DFT results

With HSE06, we obtain for Al2BaGa2Se7 (Pmn2_1, #31) a theoretical smallest direct band-gap energy Eg,dir of 2.93 eV.

Calculations on LiN6TaZr3 (Fdd2, #43) with r2SCAN yield a theoretical smallest direct band-gap energy Eg,dir of 1.15 eV.